First-principles data

Crystal, Space group, Theory, Result
C9H8N2O7, "Fdd2, orthorhombic", r2SCAN+rVV10, "effective mass of holes in the b direction 8.2 m0; effective mass of holes in the c direction 25 m0; a-axis hole mass mh,a 39 m0"
Be2Rb4Cs2O5, "C2/m, monoclinic", HSE06, calculated band gap Eg 3.79 eV
Zn2Sr5Ba4, "P2/m, monoclinic", r2SCAN, electric field gradient Vzz at Zn -3.49 ×10²¹ V/m²; EFG asymmetry parameter η at the Zn site 0.03; Zn quadrupolar coupling constant CQ (absolute value) 10.3 MHz; highest Zn NQR frequency 3.09 MHz
C19H6F6O6, "P21, monoclinic", r2SCAN+rVV10, carbon 2p occupation number per atom 2.5; centroid of the occupied C 2p PDOS (E_VBM = 0) -4.82 eV; hydrogen 1s occupation number per atom 0.7; centroid of the occupied H 1s PDOS (E_VBM = 0) -5.12 eV; oxygen 2p occupation number per atom 4.5; centroid of the occupied O 2p PDOS (E_VBM = 0) -3.27 eV
Ti2Co2La3SrO12, "C222, orthorhombic", r2SCAN+U, lanthanum 5d occupation number per atom 1.1; La 5d-band center vs. EF (occupied states) -3.84 eV; lanthanum 4f occupation number per atom 0.2; La 4f-band center vs. EF (occupied states) -2.69 eV; cobalt 3d occupation number per atom 6.9; Co 3d-band center vs. EF (occupied states) -4.22 eV
FeKB4O6F3, "P21/c, monoclinic", r2SCAN+U shifted to the HSE06 gap, "refractive index n at 3° from [100] (λ = 589 nm) 1.56; n (E ∥ b, λ = 589 nm) 1.59; refractive index at 589 nm nearly normal to the ab plane 1.59"
C15H17FN2O2, P-1, r2SCAN+rVV10, conduction-band density-of-states effective mass 5.0 m0; conduction-band effective DOS at 300 K 2.8e+20 cm^-3; energy separation between the two lowest conduction bands 0.10 eV; hole mass 18 m0; hole density-of-states effective mass 13 m0; effective density of states for holes at T = 300 K 1.2e+21 cm^-3
BaHfBi2, R-3m, r2SCAN+rVV10, 450 nm reflectance 41 %; 550 nm reflectance 36 %; 633 nm reflectance 41 %; 650 nm reflectance 43 %
PbPdCa, "Pnma, orthorhombic", r2SCAN, 450 nm reflectance 52 %; 550 nm reflectance 48 %; 633 nm reflectance 49 %; 650 nm reflectance 53 %
Hg3GeSe2F6, P-3m1, r2SCAN with spin–orbit coupling, r2SCAN-calculated gap including spin-orbit effects 3.14 eV
TaIrSr2O6, "Fm-3m, cubic", r2SCAN, bulk elastic modulus 197 GPa
CuBaSe2, "P4/nmm, tetragonal", r2SCAN+rVV10, average volume of barium atoms by Bader partitioning 26.5 Å3; average volume of copper atoms by Bader partitioning 13.0 Å3; average volume of selenium atoms by Bader partitioning 30.4 Å3
Y4PtTe3, Cmmm, r2SCAN+rVV10, E_f -1.51 eV atom⁻¹
Cs3Ca2H7, I4/mmm, r2SCAN, average electron effective mass 0.73 m0
InYLa, "P63/mmc, hexagonal", r2SCAN, E_f -0.48 eV atom⁻¹
RbCuRuCl6, C2, r2SCAN+rVV10, calculated band gap Eg 0.45 eV